PBEsol ΔSCF on r2SCAN+rVV10 geometries gives a surface Hf atom (bonded to 6 O, and to O of the adsorbate; 1.8 Å below the adsorbate-free surface's top heavy atom; one of 2 alike) beside reacted hexafluoroacetylacetone (enol) (split into C5HF6O2 (on Hf) and H (on O)) on hydroxylated monoclinic HfO2 (-111) facet with 2.3 terminal OH and 2.3 μ-OH groups per nm² (at a coverage of 0.76/nm²) (remark: its lab check passed, but had no case like this; other products may be lower; less sure for a transition metal in a compound) a core-level Hf 4f7/2 binding-energy shift (relative to the substrate's own line) of 0.14 eV.
HSE06 ΔSCF on r2SCAN+rVV10 geometries gives a Hf atom (bonded to 4 O, and to O of the surface) of intact adsorbed Hf(OiPr)4 on α-cristobalite SiO2(101) with 4.9 single silanols per nm² (coverage 0.61 per nm²) (remark: not checked against measurements; at best metastable, as a reacted form is lower; less sure for a transition metal in a compound) a core-level Hf 4f7/2 binding-energy shift (relative to Hf bonded to 4 O in gaseous Hf(OiPr)4) of 0.11 eV.